Computed values

a-InGaZnO₄, O atom (bonded to 1 In and 2 Ga; 3.89 Å from the defect) at interstitial H (charge -1; as a hydroxyl; nearest metals Zn at 2.3 Å, Ga at 2.3 Å, Ga at 2.5 Å, Ga at 2.6 Å and Zn at 2.9 Å) | HSE06 on r2SCAN geometries (remark: such values missed their lab check; a learned potential made the glass; it may ionize in a larger cell; metals trap two of the electrons, and in HSE06 such forms are almost never as stable as charge +1) | ¹⁷O NMR quadrupolar coupling parameter C_Q 4.80 MHz